At the r²SCAN+D3(BJ) level, α-arsenic telluride (+3% uniaxial strain along [001], other dimensions held) shows an average nearest-neighbor distance of 2.701 Å, a shortest center-to-vertex distance in the As coordination polyhedron of 2.638 Å and a longest As–X distance (X = first-shell neighbor) of 3.011 Å. At the DFT (r2SCAN) level, BaRh3Sn2 (P6/mmm) (-3% biaxial strain in the (11-20) plane, other dimensions held) shows an average nearest-neighbor distance of 2.716 Å, a shortest center-to-vertex distance in the Ba coordination polyhedron of 3.398 Å and a longest Ba–X distance (X = first-shell neighbor) of 3.845 Å. At the hybrid DFT (HSE06) level, Mg2AlBiO6 (R3) (+1.6% biaxial strain in the (0001) plane, other dimensions held) shows an average nearest-neighbor distance of 1.989 Å, a shortest center-to-vertex distance in the Mg coordination polyhedron of 2.049 Å and a longest Mg–X distance (X = first-shell neighbor) of 2.186 Å. According to DFT (r2SCAN), Ga5N4P (I-4m2) (on the lattice of Al5N4P) has an average nearest-neighbor distance of 1.960 Å and a Ga-site bond distance averaged over the first neighbor shell of 1.934 Å. According to DFT (r2SCAN), Au2CdTe2 (P21/m) (on the lattice of In2CdTe2) has an average nearest-neighbor distance of 2.751 Å and an Au-site bond distance averaged over the first neighbor shell of 3.193 Å. According to DFT (r2SCAN), ordered CdPbSe1.5Te0.5 (P3m1) (on the lattice of Cd2Hg2Se3Te) has an average nearest-neighbor distance of 2.677 Å and an average Pb-site bond length (4 nearest neighbors) of 2.824 Å. According to DFT (PBEsol), Ru2Ir3Ag3 (Pmm2) (on the lattice of Ru2Co3Ag3) has an average nearest-neighbor distance of 2.650 Å and an average Ir-site bond length (12 nearest neighbors) of 2.688 Å. At the DFT (r2SCAN) level, IrAl2 (Fm-3m) (+2% uniaxial strain along [111], other dimensions held) shows an average nearest-neighbor distance of 2.545 Å, a shortest center-to-vertex distance in the Al coordination polyhedron of 2.545 Å and a longest Al–X distance (X = first-shell neighbor) of 2.566 Å. According to DFT (r2SCAN), LiSc2OsO6 (P21/c) (+1.5% biaxial strain in the (001) plane, other dimensions held) has an average nearest-neighbor distance of 1.999 Å, a shortest center-to-vertex distance in the Li coordination polyhedron of 1.988 Å and a longest Li–X distance (X = first-shell neighbor) of 2.119 Å. According to DFT (PBEsol), Fe2Co3Cu3 (P-4m2) (+2% uniaxial strain along [110], other dimensions held) has an average nearest-neighbor distance of 2.478 Å, a shortest center-to-vertex distance in the Fe coordination polyhedron of 2.462 Å and a longest Fe–X distance (X = first-shell neighbor) of 2.565 Å. According to DFT (PBEsol), Ca3RuFe2O9 (P4/mmm) (on the lattice of Sr3RuFe2O9) has an average nearest-neighbor distance of 2.044 Å and an average Ca-site bond length (12 nearest neighbors) of 2.723 Å. According to DFT (r2SCAN), CoAu3C6N6 (P-31m) has an average nearest-neighbor distance of 1.354 Å. At the DFT (r2SCAN) level, BaIr2Ga5 (Immm) (+4.5% shear strain between [001] and [100]) shows an average nearest-neighbor distance of 2.568 Å, a shortest center-to-vertex distance in the Ba coordination polyhedron of 3.524 Å and a longest Ba–X distance (X = first-shell neighbor) of 4.285 Å. At the DFT (r2SCAN) level, RuPtPdCu (F-43m) (on the lattice of FePtPdCu) shows an average nearest-neighbor distance of 2.605 Å and an average Ru-site bond length (8 nearest neighbors) of 2.605 Å. According to hybrid DFT (HSE06), ordered Na0.8K0.2I (R-3m) (on the lattice of Na4AgI5) has an average nearest-neighbor distance of 3.186 Å and an average K-site bond length (6 nearest neighbors) of 3.399 Å. At the DFT (r2SCAN) level, NiAs-type niobium monosulfide (P63/mmc) (+3% uniaxial strain along [1-100], other dimensions held) shows an average nearest-neighbor distance of 2.544 Å, a shortest center-to-vertex distance in the S coordination polyhedron of 2.544 Å and a longest S–X distance (X = first-shell neighbor) of 2.551 Å.